Task: estimate the RPBE//r2SCAN+rVV10 result for the etch reaction ScF3(s) + 2 CH3SH(g) → ScF(SCH3)2(g) + 2 HF(g) of solid ScF3 (Pm-3m) (remark: only r2SCAN+rVV10 has a lab check's verdict).
Answer: net reaction energy per atom removed 4.39 eV

Task: estimate the r2SCAN+rVV10 result for the band of the symmetric Ga-C stretch of CH2 bonded to C and Ga (2 modes per cell) at the reacting site after the step O-H* + GaEt3 → O-GaEt2* + C2H6 on hydroxylated monoclinic HfO2(-111), with 2.3 terminal OH and 2.3 bridging OH per nm² (1.3 nm² cell) (remark: such values missed their lab check in r2SCAN+rVV10; the product may have lower forms; less sure, as it couples to atoms that were held).
Answer: intensity-weighted centroid of the harmonic frequencies 504 1/cm and harmonic wavenumber after deuteration (H → D) 463 1/cm

Task: estimate the PBEsol result for the band of the O-H stretch of weakly hydrogen-bonded OH bonded to Si (one mode per cell) at the reacting site before the step O-Ru(EtCp)* + N2H4 → O-Ru(NHNH2)* + EtCpH (earlier: Ru(EtCp)(dmpd) binds at O-H and loses dmpd as Hdmpd; dmpd = 2,4-dimethylpentadienyl) on SiO2(101) (α-cristobalite, 4.9 single silanols/nm²) (1.6 nm² cell) (remark: another conformer than in r2SCAN+rVV10).
Answer: mean internuclear distance r of the bonds taking part in the stretch 0.986 Å

Q: What does r2SCAN on HSE06 geometries give for Ge on Y's site next to interstitial O in cubic Y2O3 (Ia-3) (charge +2, spin 1/2, on the Y site with 6 O at a mean 2.28 Å, about C1 symmetry, nucleus: O with 3 Y at 2.26 to 2.35 Å and 1 O at 2.58 Å, with the most spin) (remark: in a test radical the isotropic part was over 25% off the all-electron value)?
A: The ¹⁷O hyperfine coupling (A_xx + A_yy + A_zz)/3 is -84.1 MHz and the anisotropic part b of the ¹⁷O hyperfine interaction (A∥ = a_iso + 2b) is -110 MHz.

Task: estimate the RPBE//r2SCAN+rVV10 result for the etch step (*Si)Si(OH)3 + H2O(g) + H2O(g) → *SiH + H2O(g) + Si(OH)4(g) (H2O breaking the last Si-Si back bond, with a second H2O as the proton's relay; once the site has reacted with 2 H2O) on Si(110), with one H on each top Si atom (1.25 nm² cell) (remark: not checked against measurements; may include the relief of strain in an etched pit).
Answer: net energy change from isolated reactants to isolated products -3.36 eV, ΔE_rxn from isolated reactants to adsorbed products (before desorption) -3.27 eV and total desorption energy of the two gaseous products -0.10 eV

Q: What does HSE06 give for lanthanum incorporated on the aluminum sublattice paired with fluorine incorporated on the oxygen sublattice in corundum (aluminum(III) oxide) (in its lowest form at each charge) (remark: not checked against measurements)?
A: The min eig(P_ij), elastic dipole tensor, q = +1, E_F − E_VBM = 0 (positive for expansion) is 25.3 eV, the middle eigenvalue of the elastic dipole tensor, charge state +1, E_F at the valence band maximum (positive for lattice expansion) is 33.0 eV and the P_1 in the +1 charge state for E_F = E_v (elastic dipole principal values ordered P_1 ≥ P_2 ≥ P_3, positive for dilatation of the crystal) is 34.9 eV.

Q: What does LAK on r2SCAN geometries give for AlSb (F-43m) with Si on 3.12% of the Sb sites (5.4×10²⁰ cm⁻³) (periodic array of neutral dopants, at the undoped r2SCAN+rVV10 lattice, no spin-orbit coupling) (remark: the same calculation in HSE06 missed its lab check)?
A: The computed change in E_g on adding as many holes to the undoped host in jellium is 0.014 eV, the optical effective mass for the same hole doping modelled by a uniform neutralising background instead of dopants is 0.422 m_e and the unscreened ħω_p (undoped host, same hole concentration in jellium) is 1.32 eV.

Q: What does r2SCAN-D4//ωB97X-D3(BJ) give for the vapor-phase oxidative addition (OA) step CoCl2 + CH4 → CoH(CH3)Cl2 (remark: the same calculation in ωB97M-V missed its lab check on activation energies)?
A: The ΔH‡ (298 K, doublet path, vs. separated reactants) is 136.5 kJ/mol.

Task: estimate the RPBE//rev-vdW-DF2 result for CH3CH2CH2* on Rh(100) (remark: the same calculation in rev-vdW-DF2 missed its lab check).
Answer: formation energy referenced to gas-phase CH4 and H2 2.51 eV

Q: What does RPBE//rev-vdW-DF2 give for HCOOH* → COOH* + H* on Cp-precovered Mo(321) (2.4 Cp/nm²) (1.67 nm² cell) (remark: the layer has a lower arrangement that the search missed; the barrier may be far too high, as the path may not begin at the reactant's lowest pose; any barrier to entering the layer is left out)?
A: The transition-state energy relative to the gas-phase reactant is 0.15 eV.

Q: What does optB86b-vdW on r2SCAN geometries give for iron incorporated on the titanium sublattice in tetragonal dititanium nitride (P42/mnm, tetragonal) (rich limits set by the pure elements or spontaneous vacancies, ignoring other compounds) (remark: not checked against measurements)?
A: The heat of solution of bulk iron at the Ti-rich limit is 2.14 eV and the heat of solution of bulk iron at the N-rich limit is -0.03 eV.

Q: What does optB86b-vdW on r2SCAN geometries give for manganese incorporated on the niobium sublattice in cubic columbium carbide (Fm-3m, cubic)?
A: The Mn site moment, m(Mn) is 2.55 μB.

Q: What does r2SCAN+rVV10 give for a surface In atom (bonded to 5 O, and to Cl of the adsorbate; 1.3 Å below the adsorbate-free surface's top heavy atom) beside reacted HfCl4 (split into Cl3Hf (on In and O) and Cl (on In)) on hydroxylated bixbyite In2O3(111), with 3.4 bridging OH per nm² (coverage 0.56 per nm²) (remark: other products may be lower)?
A: The smallest bond length d(In–O) is 2.07 Å, the longest In–O bond length is 2.28 Å and the surface–adsorbate In–Cl bond length is 2.80 Å.

Task: estimate the rev-vdW-DF2 result for a 4-layer stack of MoSe2 in AbA BaB AcA CaC stacking (sites lettered from the bottom, anions in capitals) (remark: not checked against measurements; sensitive to the choice of valence shells).
Answer: interlayer binding energy per van der Waals gap 22.86 meV Å⁻²

Q: What does r2SCAN on HSE06 geometries give for tungsten incorporated on the hafnium sublattice paired with aluminum incorporated on the hafnium sublattice in hafnium zirconate (Pc, monoclinic) (polar orthorhombic phase, Hf and Zr in alternate (001) planes, charge 0, spin 1/2, about C1 symmetry, nucleus: W with 7 O at 1.89 to 2.29 Å, part of the defect and with the most spin) (remark: transition-metal guests' couplings missed their lab check; the orbital term is left out, and may be large; the isotropic part lacks core polarization; in a test radical the isotropic part was over 25% off the all-electron value)?
A: The ¹⁸³W anisotropic HFCC (A∥ − A_iso)/2 is -30.9 MHz.

Task: estimate the r2SCAN+rVV10//rev-vdW-DF2 result for H2(ads) → 2 H(ads) on Ir(111) with 5.8 preadsorbed N atoms per nm² (1.03 nm² cell) (remark: the same calculation in rev-vdW-DF2 missed its lab check on clean surfaces' barriers; the saddle is mainly another motion than the bond's breaking; the clean surface's value is doubtful; the top lies below the separated reactants or products).
Answer: ΔE_TS relative to the clean surface (gas-phase reference for both) -0.06 eV